The (0001) surface of alpha-quartz GeO2 in P3121 (7.7 Å film) was studied in DFT (PBE), where its surface formation energy equals 0.78 J/m^2.
B_C in tetragonal MgC₂ in I4/mmm, No. 139 (1 in 16) was studied in PET-OMat-S (machine-learned potential), where its substitutional energy equals 1.49 eV.
When HfSiO4 (amorphous) is measured, the band gap is 6.0 eV. Within PBE0@PBE, cubic HfSiO₄ in F4̄3m, No. 216 is found to have a calculated bandgap of 7.15 eV.
monoclinic AgSe(010) surface in C2/c, No. 15 (8.2 Å film) was studied in DFT (PBEsol), where its E_vac − EF equals 5.05 eV.
monoclinic Sn₄InSb₃Se₁₀ in Pm, No. 6 was studied in DFT (PBEsol), where its density equals 5.928 g/cm^3, its avg. NN distance rNN equals 2.762 angstrom, its a-axis length equals 9.138 angstrom, its unit-cell parameter b equals 5.822 angstrom, its lattice parameter c equals 9.187 angstrom and its β (conventional cell) equals 90.41 deg.
rhombohedral AlBAsSb in R3m, No. 160 was studied in HSE06@PBE, where its calculated largest gap near EF equals 1.330 eV and its calculated occupied-unoccupied gap equals 1.330 eV.
triclinic Hg₂Mg₅ZnS₄Se₄ in P1, No. 1 was studied in PET-OMat-S+D3(BJ) (machine-learned potential), where its transverse acoustic velocity vT in polycrystalline form equals 1.941 km s⁻¹ and its Debye temperature (elastic) equals 224.3 K.
Within RPBE, tetragonal PdNiAu₂(110) surface in P4/mmm, No. 123 (8.3 Å film) (remark: doubtful: it includes the strain energy of another functional's geometry) is found to have a surface formation energy of 1.24 J/m^2.
Neutral V_Hf in tetragonal ordered Hf₀.₅Zr₀.₅O₂ in I4₁/a, No. 88 (24-atom cell) was studied in BLYP, where its M_tot per cell equals 4 μB and its largest atomic spin magnetic moment equals 0.591 μB.
cubic Li₂AgIn in F4̄3m, No. 216 was studied in r2SCAN meta-GGA, where its electronic density of states near the Fermi level (within about 0.4 eV) equals 0.323 states/eV per atom.
RbPb2AsBr2 in P-6m2 was studied in DFT (PBEsol), where its second-order elastic constant C44 equals 19.15 GPa, its ν_VRH equals 0.307, its speed of sound (longitudinal, polycrystalline) equals 2.772 km s⁻¹, its transverse acoustic velocity vT in polycrystalline form equals 1.463 km s⁻¹ and its Debye temperature (elastic) equals 152.7 K.
Within DFT (PBEsol), P_O (6-fold site) in hexagonal BaZrO₃ in P6₃/mmc, No. 194 (1 in 18) is found to have an a-axis length of 5.983 angstrom, a lattice parameter c of 15.01 angstrom, a mean dopant–neighbour distance over the 2 closest atoms of 2.706 angstrom and a lattice volume change on a per-atom basis of 2.386 %.